Calculated properties

the reaction Rh(EtCp)* → Rh* + (EtCp)* on Rh(100) was studied in rev-vdW-DF2 (remark: DFT didn't follow the whole path), where its Rh-C distance in the transition state (breaking bond) equals 2.58 Å, its magnitude of the transition state's imaginary frequency (rigid slab) equals 110 cm-1, its net Bader charge on the adsorbate in the transition state equals -0.22 e and its zero-point correction to the forward barrier equals -0.13 eV.

Within rev-vdW-DF2, the reaction Rh(CH2CHCH2)(CO)* → Rh(CO)* + CH2CHCH2* on Al/Rh-terminated RhAl(110) precovered with 4.9 AlCl per nm² (1.01 nm² cell) is found to have a Rh-C distance in the transition state (breaking bond) of 3.49 Å, a magnitude of the transition state's imaginary frequency (rigid slab) of 112 cm-1, a net Bader charge on the adsorbate in the transition state of -1.75 e and a zero-point correction to the forward barrier of -0.03 eV.